1. Al at the (20-21)[1-210] symmetric tilt boundary in hexagonal close-packed Ru, solute coverage of 1.39 nm⁻²: RPBE (remark: the same calculation in r2SCAN missed its lab check) most negative segregation energy among the sites, from the most stable site in bulk Ru (negative = attractive) -0.57 eV